| Crystal | Functional | Remark | Common logarithm of the rate constant of the forward reaction in s⁻¹ per site, at 200 °C and unit coverages | Common logarithm of the rate constant of the forward reaction in s⁻¹ per site, at 300 °C and unit coverages | Common logarithm of the rate constant of the forward reaction in s⁻¹ per site, at 400 °C and unit coverages | log10(k_rev/s⁻¹) at 300 °C, per site at unit coverages |
|---|---|---|---|---|---|---|
| CH3CHO + O → CH2CHO + OH reaction with all species adsorbed on Ru(0001) | harmonic transition-state theory on r2SCAN+rVV10//rev-vdW-DF2 | the same calculation in rev-vdW-DF2 missed its lab check on barriers | 1.0 | 3.2 | 4.7 | 4.3 |